First-principles data

V_O in low-density a-InGaZnO4 (5.24 g/cm³), sample #5, 168 atoms | r²SCAN (remark: a learned potential made the glass; not checked against measurements) | mean ΔE over all O sites (local relaxation only, reference: most stable form found), charge +2: 1.96 eV | standard deviation of the energy over all O sites at charge +2, each only locally relaxed: 0.77 eV